Simulation summary

B1 N1 (F-43m, cubic), Rh incorporated on the B sublattice by DFT (r2SCAN) (remark: this charge state isn't settled) => distance from the Rh atom to its nearest neighbour, N (charge 0) 1.88 Å, displacement of the Rh atom from the lattice site (charge 0) 0.01 Å